Simulation summary

With G0W0 from r2SCAN (with r2SCAN's spin-orbit coupling added), we obtain for Ba4Hf3O10 (I4/mmm) a smallest vertical gap minus band gap by single-shot GW including spin-orbit effects of 0.06 eV.

Calculations on CaGdAl4 (F-43m) with r²SCAN yield a net spin moment of 0.00 Bohr magnetons per atom.

With r²SCAN, we obtain for MgIn2Ge3Te2 (C2) a mass density of 4.91 g cm⁻³, a decomposition energy (negative if stable) of 198 meV/atom and a cohesive energy Ec of 3.03 eV per atom.

Calculations on AgMoO2(AsO4) (Pnma) with r²SCAN yield a mean atomic volume of 13.2 A^3/atom.

With an optimally tuned hybrid (PBE-based, with a spin-orbit correction), we obtain for Li2PbGeS4 (I-42m) a calculated optimally tuned hybrid-functional separation between the lowest direct gap and the fundamental gap of 0.05 eV.

Calculations on K2PdSe2 (Immm) with r²SCAN yield an enthalpy of formation of -1.06 eV per atom.

Calculations on orthorhombic PdSe2 (Pbca) with r2SCAN+rVV10 yield a shear modulus G of 22 GPa and an elastic modulus of 58 GPa.

Calculations on PrNiSi2 (Cmcm) with GGA-PBEsol yield a mean atomic volume of 17.0 A^3/atom.

With r²SCAN, we obtain for Li3Rh2Ga3 (R3m) a shear modulus G of 42 GPa and an elastic modulus of 111 GPa.

With r²SCAN, we obtain for ZrTiSb (I4/mmm) a calculated VBM–CBM gap of 0.00 eV.

With HSE, we obtain for CuGa15Si16O48 (P31m) a calculated VBM–CBM gap of 1.84 eV.

With RPBE, we obtain for the (110) Heusler Co2FeGe surface (Fm-3m) a H adsorption energy (RPBE) of -0.56 eV, a ΔE_CH3* (RPBE) of 0.73 eV and a RPBE adsorption energy difference ΔE_H − ΔE_CH3 of -1.29 eV.

With r²SCAN, we obtain for Zr6CoIn2 (P-62m) an enthalpy of formation of -0.30 eV per atom.

With r²SCAN, we obtain for the (0001) ZnSn(BO3)2 surface (R-3) a surface energy per unit area of 0.93 J m-2.

Calculations on PdGa5 (I4/mcm) with r²SCAN yield an average energy of a set of vacancies of 0.45 eV.

Calculations on the (110) HfNi4As2 surface (P42/mnm) (ISPIN = 1) with r²SCAN yield a surface energy per unit area of 1.54 J m-2.